formula & symmetry & case & theory & result & observed \\
\hline
Co₂Ni₃Ag & P4/mmm & +1.5% biaxial strain in the (001) plane & DFT (r2SCAN) & magnetic moment 1.0 μB/atom & - \\
CuIn2AsSe2 & I-4m2 & - & DFT-PBEsol & lowest optical phonon at the zone centre (negative if imaginary) 42.08 cm⁻¹; mean lattice thermal conductivity at 300 K 7.513 W/(m K); lattice thermal conductivity across the c axis at 300 K 8.211 W/(m K); mean lattice thermal conductivity at 300 K with a single isotope of each element 7.551 W/(m K) & - \\
corundum-type V2O3 & R-3c & -1.2% biaxial strain in the (10-10) plane & DFT-PBEsol & density of states within about 0.2 eV of the Fermi level 0.329 states/eV per atom; spin polarisation near the Fermi level 32.85 %; largest spin moment on one atom 0.854 μB & unstrained V2O3 (R-3c): ordered moment = 1.2 μB (for V) \\
strontium hexafluorosilicate & R3̄ & on the lattice of CaSiF6 & HSE06+BSE & binding energy of the lowest direct exciton 2.013 eV; energy of the lowest bright exciton 8.643 eV; refractive index at 589 nm with excitons 1.463 & - \\